Simulation summary

cubic BAs, H–vacancy defect pair (H_i–V_B), charge 0, C3v symmetry, atom: the defect's H, with 1 As as neighbours / DFT (r2SCAN) / maximum eigenvalue of the atom's 3×3 on-site Hessian block (all other atoms frozen) 16.7 eV/Å² / on-site force constant along the intermediate principal axis (all other atoms fixed) 1.18 eV/Å² / lowest eigenvalue of the single-atom Hessian (all other atoms frozen) 1.17 eV/Å² / E_ZP(H) − E_ZP(D) in the harmonic approximation 58 meV
4H-SiC, vacancy–S defect pair (VSi–SC), 4H polytype, charge -2, Cs symmetry, atom: the defect's S, with 3 Si as neighbours / DFT (r2SCAN) / maximum eigenvalue of the atom's 3×3 on-site Hessian block (all other atoms frozen) 19.1 eV/Å² / on-site force constant along the intermediate principal axis (all other atoms fixed) 18.9 eV/Å² / lowest eigenvalue of the single-atom Hessian (all other atoms frozen) 11.4 eV/Å²
monoclinic ZrO2 in P21/c, N–Ge defect pair (NO–GeZr), charge +4, at a 3-fold site of O, C1 symmetry, atom: the defect's N, with 2 O, 1 Ge and 1 Zr as neighbours / DFT (r2SCAN) / maximum eigenvalue of the atom's 3×3 on-site Hessian block (all other atoms frozen) 53.0 eV/Å² / on-site force constant along the intermediate principal axis (all other atoms fixed) 37.6 eV/Å² / lowest eigenvalue of the single-atom Hessian (all other atoms frozen) 10.9 eV/Å²
ZnSe, H–Al defect pair (H_i–Al_Zn), charge 0, C3v symmetry, atom: the defect's Al, with 1 H and 4 Se as neighbours / DFT (r2SCAN) / maximum eigenvalue of the atom's 3×3 on-site Hessian block (all other atoms frozen) 11.1 eV/Å² / on-site force constant along the intermediate principal axis (all other atoms fixed) 10.5 eV/Å² / lowest eigenvalue of the single-atom Hessian (all other atoms frozen) 10.4 eV/Å²
hexagonal La2O3 in P-3m1, Al on La's site next to a vacancy of O, charge -1, at a 4-fold site of O, C1 but nearly Cs symmetry, atom: the defect's Al, with 3 O as neighbours / DFT (r2SCAN) / maximum eigenvalue of the atom's 3×3 on-site Hessian block (all other atoms frozen) 16.8 eV/Å² / on-site force constant along the intermediate principal axis (all other atoms fixed) 13.6 eV/Å² / lowest eigenvalue of the single-atom Hessian (all other atoms frozen) 11.8 eV/Å²
alpha-quartz SiO2, Cu–Al defect pair (Cu_i–Al_Si), charge +1, C1 symmetry, atom: the defect's Al, with 4 O as neighbours / DFT (r2SCAN) / maximum eigenvalue of the atom's 3×3 on-site Hessian block (all other atoms frozen) 45.3 eV/Å² / on-site force constant along the intermediate principal axis (all other atoms fixed) 30.3 eV/Å² / lowest eigenvalue of the single-atom Hessian (all other atoms frozen) 15.1 eV/Å²
GaAs, F dopant on an As site (FAs), charge 0, C2v symmetry, atom: the defect's F, with 2 Ga as neighbours / DFT (r2SCAN) / maximum eigenvalue of the atom's 3×3 on-site Hessian block (all other atoms frozen) 4.80 eV/Å² / on-site force constant along the intermediate principal axis (all other atoms fixed) 2.56 eV/Å² / lowest eigenvalue of the single-atom Hessian (all other atoms frozen) 1.45 eV/Å²
hexagonal BN, C–Be defect pair (CB–BeB), at the measured lattice, charge -1, Cs symmetry, atom: the defect's C, with 3 N as neighbours / DFT (r2SCAN) / maximum eigenvalue of the atom's 3×3 on-site Hessian block (all other atoms frozen) 62.4 eV/Å² / on-site force constant along the intermediate principal axis (all other atoms fixed) 53.0 eV/Å² / lowest eigenvalue of the single-atom Hessian (all other atoms frozen) 0.44 eV/Å²
GaN, N–B defect pair (N_i–B_Ga), charge -1, Cs symmetry, atom: the defect's N, with 1 B, 1 N and 1 Ga as neighbours / DFT (r2SCAN) / maximum eigenvalue of the atom's 3×3 on-site Hessian block (all other atoms frozen) 51.6 eV/Å² / on-site force constant along the intermediate principal axis (all other atoms fixed) 27.0 eV/Å² / lowest eigenvalue of the single-atom Hessian (all other atoms frozen) 3.65 eV/Å²
ZnTe, Al–Al defect pair (AlZn–AlZn), charge 0, Cs symmetry, atom: one of the defect's two Al, with 1 Al and 4 Te as neighbours / DFT (r2SCAN) / maximum eigenvalue of the atom's 3×3 on-site Hessian block (all other atoms frozen) 8.51 eV/Å² / on-site force constant along the intermediate principal axis (all other atoms fixed) 8.39 eV/Å² / lowest eigenvalue of the single-atom Hessian (all other atoms frozen) 4.11 eV/Å²
ferroelectric orthorhombic HfO2, N–C defect pair (NO–CO), charge -1, at a 4-fold site of O, C1 symmetry, atom: the defect's N, with 1 C and 4 Hf as neighbours / DFT (r2SCAN) / maximum eigenvalue of the atom's 3×3 on-site Hessian block (all other atoms frozen) 24.1 eV/Å² / on-site force constant along the intermediate principal axis (all other atoms fixed) 14.7 eV/Å² / lowest eigenvalue of the single-atom Hessian (all other atoms frozen) 7.43 eV/Å²
wurtzite AlN in P63mc, O on N's site next to a vacancy of N, charge -2, Cs symmetry, atom: the defect's O, with 3 Al as neighbours / DFT (r2SCAN) / maximum eigenvalue of the atom's 3×3 on-site Hessian block (all other atoms frozen) 23.2 eV/Å² / on-site force constant along the intermediate principal axis (all other atoms fixed) 15.3 eV/Å² / lowest eigenvalue of the single-atom Hessian (all other atoms frozen) 6.00 eV/Å²
bixbyite In2O3 in Ia-3, Ga on In's site next to N on O's site, charge +3, C1 symmetry, atom: the defect's N, with 1 O and 1 Ga as neighbours / DFT (r2SCAN) / maximum eigenvalue of the atom's 3×3 on-site Hessian block (all other atoms frozen) 56.0 eV/Å² / on-site force constant along the intermediate principal axis (all other atoms fixed) 7.19 eV/Å² / lowest eigenvalue of the single-atom Hessian (all other atoms frozen) 2.30 eV/Å²